[r²SCAN on HSE06 geometries] HfZrO4 (Pc), H(i)-W(Hf) complex, polar orthorhombic phase, Hf and Zr in alternate (001) planes, charge 0, spin 1/2, about C1 symmetry, nucleus: W with 1 H at 1.65 Å and 7 O at 2.05 to 2.22 Å, part of the defect and with the most spin: net spin within the atom's Voronoi cell = 0.771 electrons
[r²SCAN on HSE06 geometries] monoclinic HfO2, Nb(Hf)-Ca(Hf) complex, charge -2, spin 1/2, about C1 symmetry, nucleus: Hf with 7 O at 2.04 to 2.24 Å, 3.59 Å from the atom with the most spin: net spin within the atom's Voronoi cell = 0.002 electrons
[DD-PBE0 on HSE06 geometries] m-ZrO2, point defect Mn(Zr), charge -1, spin 2, about C1 symmetry, nucleus: Mn with 6 O at 1.89 to 2.28 Å, part of the defect and with the most spin: net spin within the atom's Voronoi cell = 3.824 electrons
[HSE06 hybrid DFT] 4H-SiC (P63mc), Mg on Si's site next to Mg on Si's site, 4H polytype, charge +1, spin 5/2, on the hexagonal site of Si and the quasi-cubic site of Si, about Cs symmetry, nucleus: Si with 4 C at 1.84 to 1.88 Å, 3.89 Å from the atom with the most spin, mean of 2 alike: net spin within the atom's Voronoi cell = 0.008 electrons, s-orbital spin population in the atom's PAW sphere = -0.006 electrons, p-orbital spin population in the atom's PAW sphere = -0.008 electrons, Nd↑ − Nd↓ in the atom's PAW sphere = 0.018 electrons